RuNi3Si4 in Pm was studied in SevenNet-0 (machine-learned potential), where its formation energy equals -0.6 eV atom⁻¹.
AlBNP in P-6m2 was studied in DFT-HSE06, where its calculated VBM–CBM gap equals 1.3 eV.
Within DFT-r2SCAN, MoCrO6 in Amm2 (-1.5% biaxial strain in the (001) plane) is found to have a maximum first-shell Cr–neighbour separation r_max of 1.761 Å and an ε⊥ (normal to the (001) plane) of 2.248 %.
BaHfGe in P4/nmm was studied in DFT-PBE, where its formation energy equals -0.4 eV atom⁻¹.
Within TPSS, HfZrV2Si4 in Pmm2 is found to have an average DOS within approximately ±0.2 eV of the Fermi level of 0.481 states/eV per atom.
ZrVSiGe in Pmm2 (at 10 GPa) was studied in DFT-r2SCAN, where its average DOS within approximately ±0.2 eV of the Fermi level equals 0.458 states/eV per atom.
brannerite-type CdV2O6 was studied in DFT-PBEsol, where its harmonic mean of the directional hole effective masses equals 1.086 m_0.
PdAu in R-3m (+1.2% uniaxial strain along [1-100]) was studied in DFT-PBE, where its strain averaged over the two transverse directions equals -0.456 %.
Measurements on unstrained GaAs0.25Sb0.75 (alloy, F-43m) find a band gap of 0.68 eV (polycrystal, 300 K, optical). Ga4Sb3As in Cm (-1% biaxial strain in the (001) plane) was studied in TASK (remark: doubtful: the gap is so narrow that the bands may be crossed or inverted), where its calculated lowest direct band-gap energy E_dir equals 0.124 eV.
Within rigid-ion Morse (force field), Mg2TiGeO6 in R3 is found to have a lowest q = 0 optical phonon frequency ν_opt (minus sign if imaginary) of 208.4 cm-1.
Sc3InYN5 in I4mm was studied in DFT (LDA) (remark: doubtful: it includes the strain energy of another functional's geometry), where its formation energy equals -1.8 eV atom⁻¹.
In the lab, FeVO4 (P-1) shows an optical gap of 2.1 eV. CrVO4-type FeVO4 was studied in DFT-r2SCAN (remark: not the ground state), where its calculated VBM–CBM gap equals 0.8 eV.